* Cd8SSe7 [Pm]: Stillinger-Weber (force field) volume 27.3 Å³/atom
* trigonal In<sub>3</sub>PAs<sub>2</sub> [No. 156], P3m1-ordered, unlike-pair fraction 33%: PBE+D3 volume 28.2 Å³/atom
* orthorhombic Ti<sub>2</sub>ZrSi<sub>2</sub>Ge [No. 65], uniaxial [100] strain of +0.75%: rev-vdW-DF2 volume 16.5 Å³/atom
* orthorhombic NiIrSi [No. 62]: DFT (PBE) volume 12.5 Å³/atom